Simulation summary

Crystal	Space group	System	Method	Remark	Result
Cs2Ni3S4 (1 1 0)	Fmmm	7.6 Å slab	r2SCAN meta-GGA	-	net moment 0.15 μB per atom
YRu4P2	P42/mnm	-	HSE12	-	density of states within about 0.4 eV of the Fermi level 0.457 states/eV per atom
gallium tantalate (GaTaO4)	I41md	neutral Ta_Ga, 48-site supercell	HSE06 hybrid DFT	-	mean outward shift of the defect site's first shell of neighbours 0.038 Å; largest shift of a host atom 0.171 Å
CaPdNiAl5	Imm2	-	HSE06 hybrid DFT	doubtful: it includes the strain energy of another functional's geometry	energy of formation -0.61 eV per atom
Au5GaSn4	P1	-	DFT (PBEsol)	-	density of states within about 0.4 eV of the Fermi level 0.382 states/eV per atom
YMo4Cu3O12	Im-3	-	DFT (PBEsol)	-	density of states within about 0.4 eV of the Fermi level 0.528 states/eV per atom
Sn2SbTe4	Fdd2	-	SevenNet-0 (machine-learned potential)	-	energy of formation -0.20 eV per atom
Sr4PdAu3Zn4	Pm	-	r2SCAN meta-GGA	-	density 7.790 g/cm³; mean distance to the nearest neighbour 2.870 Å; lattice constant a 7.556 Å; lattice constant b 4.671 Å; lattice constant c 7.908 Å; β of the conventional cell 90.05 °